Simulation summary

oxygen vacancy occupied by one hydrogen atom in low-density amorphous InGaZnO$_4$ (ρ = 5.24 g/cm³) (E$_F$ at the conduction band edge, referenced to half the total energies of O$_2$ and H$_2$) was studied in HSE06 hybrid DFT (remark: a learned potential made the glass; not checked against measurements; some of its traps are shallow in r2SCAN, and may ionise in a larger cell), where its formation energy standard deviation among defect sites, charge -1 equals 0.51 eV.
The reaction OH* + nPrCOOH → C4H7O2* + H2O (nPrCOOH = butanoic acid) on methylated amorphous SiO$_2$ with 2.8 × 10¹⁴ Si-CH$_3$/cm² and 1.4 × 10¹⁴ OH/cm² (SiOCH model) (1.45 nm² surface unit cell, gas-phase pressure of 10 Pa) was studied in transition-state theory on ωB97M-V//r²SCAN+rVV10 (remark: not checked against measurements; one patch of a glass that a learned potential made; the slab may have a lower form), where its Arrhenius activation energy for product desorption into the gas phase at 250 °C equals 0.25 eV and its log10 k$_{des}$ (k$_{des}$ in s⁻¹) for the gaseous product at 250 °C equals 12.3.
CH$_2$C(C)C(CH)CH$_2$* + O* -> CH$_2$C(C)C(C)CH$_2$* + OH* on Ru (10$\bar{1}$5) was studied in RPBE//rev-vdW-DF2 (remark: not checked against measurements), where its reaction energy E$_{rxn}$, non-interacting separate adsorbates equals -0.05 eV.
a single gas-phase pair of neutral Y and Hg atoms (lowest electronic state found, positive when Hg carries the partial positive charge) was studied in scalar-relativistic r²SCAN, where its dipole at 0.35 Å internuclear separation equals -1.39 D, its dipole at 0.4 Å internuclear separation equals -4.31 D, its dipole at 0.45 Å internuclear separation equals -1.61 D, its dipole at 0.5 Å internuclear separation equals -1.88 D, its dipole at 0.6 Å internuclear separation equals -2.50 D and its dipole at 0.7 Å internuclear separation equals -5.91 D.
Within r2SCAN meta-GGA, Ga dissolved interstitially in amorphous silicon nitride SiN:H with 20% H (total cell charge +2, mean over cells of the lowest-energy site) (remark: this method missed its lab check; the glass is a bond-switching model; charge or spin leaves the guest in some cells; the guest binds to a flaw of the glass in some cells) is found to have a minimum interatomic distance to Ga of 1.94 angstrom.
Within r²SCAN-D4//ωB97X-D3(BJ), the gas-phase dissociative electron attachment e⁻ + SiH2(SMe) → SiH(SMe)⁻ + H (remark: not checked against measurements) is found to have a thermochemical threshold at 0 K of 1.53 eV.
The reaction O-H* + HfCl4 → O-HfCl3* + HCl (first ligand exchange) on OH-terminated amorphous HfO$_2$ (6.7 OH/nm²) (lateral cell area of 1.19 nm²) was studied in ωB97M-V//r²SCAN+rVV10 (remark: not checked against measurements; one patch of a glass that a learned potential made), where its E$_{ads}$ before reaction (negative = bound) equals -3.01 eV, its ΔE$_{rxn}$ from the separated reactants to the separated products equals -1.65 eV, its energy of reaction from isolated reactants to adsorbed products, before any product desorbs equals -1.92 eV and its ΔE$_{des}$ of the gaseous product equals 0.27 eV.
Within RPBE on r²SCAN+rVV10 geometries, a (001)-oriented ferroelectric PbTiO$_3$ film (P4mm) sandwiched between short-circuited iridium-terminated IrAl(001) electrodes (16 cation planes thick, ending in TiO2 below and PbO above, CsCl-type IrAl strained to fit the film, abrupt single-domain model) (remark: not checked against measurements; the electrode is strained by up to 8.3%; carriers spilled into the film in r2SCAN+rVV10, so barriers and fields reflect a pinned band edge, not the interface; such voltages were far off in lab checks, mostly with the wrong sign) is found to have a built-in potential difference at zero D field (electron SBH, top minus bottom) of 0.42 V.
Within r²SCAN+rVV10, imidazole adsorbed on Mo(110), with half a layer of O in threefold hollows (2×1) (adsorbed without dissociation, 0.89/nm²) (remark: not checked against measurements; at best metastable, as a reacted form is lower in r2SCAN+rVV10) is found to have an adsorption energy E$_{ads}$ (negative = exothermic) of -1.44 eV.
Within PBEsol ΔSCF on r²SCAN+rVV10 geometries, an N atom (in C2H6N; bonded to 2 C, and to 2 Ir of the surface) of the adsorbed product of the step SiMe3* → SiMe2* + Me* (earlier: SiMe3(NMe2) dissociates at its bond to NMe2) on bare Ir(111) (coverage 0.98 per nm²) (remark: not checked against measurements; the product may have lower forms) is found to have a shift in nitrogen 1s binding energy, after adding the work function of the surface without adsorbate, from that of N bonded to 2 C and one Si in N,N-dimethyltrimethylsilylamine vapour of 0.69 eV.
Molybdenum impurity atoms dissolved in W$_2$C (ditungsten carbide) (P$\bar{3}$1m) (rich conditions defined by equilibrium with the elemental solids or by vacancy formation energies falling to zero, other intermetallic or compound phases disregarded) was studied in r2SCAN meta-GGA (remark: this method missed its lab check), where its W-rich equilibrium activation enthalpy of diffusion via V_W, with its most stable site as the zero of energy equals 4.14 eV and its equilibrium activation energy Q for diffusion via W vacancies in the C-rich limit, measured from its lowest-energy site equals 4.10 eV.
the gas-phase reaction AuCl(vtms) → AuCl + SiMe3(vinyl) (vtms: vinyltrimethylsilane) was studied in a collision-limit estimate on ωB97M-V//PBE0-D3(BJ) (remark: not checked against measurements), where its log10 of the upper-bound first-order rate constant (s⁻¹) in the high-pressure limit at 200 °C equals -3.9, its log10 of the upper-bound first-order rate constant (s⁻¹) in the high-pressure limit at 300 °C equals 0.0 and its log10 of the upper-bound first-order rate constant (s⁻¹) in the high-pressure limit at 400 °C equals 2.7.